Computed values

Si substituting for the Ga of a Ga dangling bond with three N back-bonds near the interface of Si$_{3}$N$_{4}$ on the polar faces of Al$_{0.25}$Ga$_{0.75}$N, in the Al$_{0.25}$Ga$_{0.75}$N layer, 0.6 Å from its metal-polar (0001) boundary with Si$_{3}$N$_{4}$ (interface 1) / DFT (r2SCAN) (remark: one site in one model; shallow levels aren't counted; the defect moves or rebonds away from this site) / stable charge state q at E$_{F}$ = E$_{V}$ (Al$_{0.25}$Ga$_{0.75}$N): 2 e / q (E$_{F}$ at Al$_{0.25}$Ga$_{0.75}$N CBM): 0.00 e
O vacancy near the SiO$_{2}$/polar-Al$_{0.25}$Ga$_{0.75}$N interfaces, interface 2, Al$_{0.25}$Ga$_{0.75}$N (000-1) (N face)/amorphous SiO$_{2}$, d = 4.1 Å into the SiO$_{2}$, site bonded to 2 Si atoms / hybrid DFT (HSE06) (remark: one site in one model; shallow levels aren't counted) / stable charge state q at E$_{F}$ = E$_{V}$ (Al$_{0.25}$Ga$_{0.75}$N): 2 e / q (E$_{F}$ at Al$_{0.25}$Ga$_{0.75}$N CBM): 0.00 e